DFT results

H2N–Si–Si–H dimers
functional: Quantum ESPRESSO (PBE, equivalent core)
N 1s XPS peak shift: 0.00 eV
shift in 2p binding energy of the Si atom on the left: 0.70 eV
right-atom Si 2p BE shift: 0.25 eV

surface with HCC–Si(NH)–Si–H dimers under −1% strain
functional: VASP (PBE, half hole)
N 1s XPS peak shift: -1.50 eV
shift in 2p binding energy of the Si atom on the left: 0.68 eV
right-atom Si 2p BE shift: 0.04 eV

F–Si(NH)–NH–Si–CN dimers
functional: r2SCAN ΔSCF with a full core hole
N 1s XPS peak shift: -0.85 eV
shift in 2p binding energy of the Si atom on the left: 1.66 eV
right-atom Si 2p BE shift: 1.31 eV

surface with H2N–Si(NH)–Si–H dimers under +1.5% strain
functional: VASP (PBE, initial state)
N 1s XPS peak shift: 0.18 eV
shift in 2p binding energy of the Si atom on the left: 0.39 eV

HO–Si–CH2–Si–NH2 surface dimer
functional: Quantum ESPRESSO (PBE, equivalent core)
N 1s XPS peak shift: 0.48 eV
right-atom Si 2p BE shift: 1.06 eV

+1.5% strained surface of H3CO–Si–NH–Si–OCH3 dimers
functional: VASP (PBE, half hole)
N 1s XPS peak shift: -0.93 eV
right-atom Si 2p BE shift: 1.39 eV

O-bridged dimer of H-terminated Si (left) and OCH3-terminated Si(CH2)(NH) (right)
functional: VASP (PBE, half hole)
N 1s XPS peak shift: -1.41 eV
right-atom Si 2p BE shift: 2.51 eV

F-Si-CH2-Si(NH)-NH2 dimer structure at a strain of −1%
functional: VASP (PBE, half hole)
N 1s XPS peak shift: 0.04 eV
shift in 2p binding energy of the Si atom on the left: 1.50 eV